Calculated properties

Calculations on wurtzite AlN with 25% Mg and 25% Ge on the cation sublattice (stress-free, one quasi-random Al24Mg12Ge12N48 cell, uniform polarization reversal through the layered hexagonal structure) with HSE06 on r2SCAN+rVV10 geometries yield a calculated VBM–CBM gap (at the transition state) of 2.27 eV. With DD-PBE0 on r2SCAN+rVV10 geometries, we obtain for a (001) superlattice composed of the perovskites BaTiO3 and BaZrO3 (2 and 2 cation planes in turn, stress-free, space group Pnc2) (remark: not checked against measurements) a calculated VBM–CBM gap of 4.51 eV. With HSE06 on r2SCAN+rVV10 geometries, we obtain for ZB GaN containing 12.5% lithium and 25% hafnium (cation basis) (stress-free, one quasi-random Ga30Hf12Li6N48 cell) (remark: this method missed its lab check) a calculated VBM–CBM gap (counting any defect levels) of 1.94 eV. With DD-PBE0 on r2SCAN+rVV10 geometries, we obtain for the 8-formula-unit CaTiO3 perovskite supercell with 2 Ba substituted for Ca and 2 Zr for Ti (one quasi-random cell, stress-free, space group Cc) (remark: not checked against measurements) a calculated VBM–CBM gap of 4.34 eV. With HSE06 on r2SCAN+rVV10 geometries, we obtain for antipolar orthorhombic (Pbca) HfO2 with Y on 6.25% of the cation sites and H on 3.12% of the anion sites (stress-free, one quasi-random Hf30Y2O62H2 cell) (remark: not checked against measurements) a calculated VBM–CBM gap (counting any defect levels) of 5.88 eV. With r2SCAN+rVV10, we obtain for zinc blende ZnS with Ca on 16.7% of the cation sites (stress-free, one quasi-random Zn40Ca8S48 cell) (remark: the same calculation in HSE06 missed its lab check) a calculated VBM–CBM gap (counting any defect levels) of 2.73 eV. Calculations on AlN, layered hexagonal, buckling suppressed by constraint, cation-site dopants Zn (16.7%) and Zr (16.7%) (clamped to the wurtzite phase's (0001) plane at -3% biaxial strain, one quasi-random Al32Zn8Zr8N48 cell) with HSE06 on r2SCAN+rVV10 geometries (remark: this method missed its lab check) yield a calculated VBM–CBM gap (counting any defect levels) of 2.82 eV. Calculations on planar-constrained layered-hexagonal ZnO:Se (Se on 8.33% of anion sites) (stress-free, Zn48O44Se4 cell) with r2SCAN+rVV10 (remark: the same calculation in HSE06 missed its lab check) yield a calculated VBM–CBM gap (counting any defect levels) of 1.31 eV. Calculations on (Mg, Si)-codoped Al0.67Sc0.33N in the rocksalt structure (8.33% and 8.33% of cation sites, respectively) (stress-free, one quasi-random Al24Sc16Si4Mg4N48 cell) with HSE06 on r2SCAN+rVV10 geometries (remark: this method missed its lab check) yield a calculated VBM–CBM gap (counting any defect levels) of 2.49 eV. Calculations on perovskite SrZrO3 with 1 Zn for Zr and 1 O vacancy in 8 formula units (lowest arrangement found, stress-free, space group P1) with DFT-PBEsol (remark: not checked against measurements) yield a calculated VBM–CBM gap of 2.37 eV. Calculations on HfO2:Sc (Pca2₁, 6.25% cation-site substitution, 1.56% of O sites vacant for charge balance) (clamped to the polar phase's (001) plane at -1% biaxial strain, in its own lowest orientation, one quasi-random Hf30Sc2O63 cell) with HSE06 on r2SCAN+rVV10 geometries (remark: not checked against measurements) yield a calculated VBM–CBM gap (counting any defect levels) of 5.05 eV. Calculations on perovskite BaTiO3 with 1 Na for Ba and 1 F for O in 8 formula units (lowest arrangement found, stress-free, space group P1) with HSE06 on r2SCAN+rVV10 geometries (remark: not checked against measurements; functionals give different space groups) yield a calculated VBM–CBM gap of 3.58 eV. With DD-PBE0 on r2SCAN+rVV10 geometries, we obtain for a (001) superlattice composed of the perovskites SrTiO3 and SrHfO3 (3 and 1 cation planes in turn, stress-free, space group Pc) (remark: not checked against measurements; its symmetry isn't settled) a calculated VBM–CBM gap of 3.83 eV. With DFT (LDA), we obtain for yttrium and fluorine co-doped monoclinic Hf0.5Zr0.5O2 (P21/c) with cation-site and anion-site dopant fractions of 12.5% and 6.25% respectively (stress-free, one quasi-random Hf14Zr14Y4O60F4 cell) (remark: not checked against measurements) a calculated VBM–CBM gap (counting any defect levels) of 3.90 eV. With r2SCAN+rVV10, we obtain for polar orthorhombic (Pca21) ZrO2 with Ba on 6.25% of the cation sites and compensating vacancies on 3.12% of the O sites (clamped to the polar phase's (111) plane at +2% biaxial strain, in its own lowest orientation, one quasi-random Zr30Ba2O62 cell) (remark: not checked against measurements; the best-oriented polar phase is strongly distorted) a calculated VBM–CBM gap (counting any defect levels) of 4.11 eV. Calculations on α-In2Se3-type In2SeTe2 QL, atomic order Te-In-Se-In-Te (bottom first) (relaxed from a polar start, fourfold metal below and sixfold above) with r2SCAN+rVV10 (remark: not checked against measurements) yield a calculated VBM–CBM gap of 1.24 eV.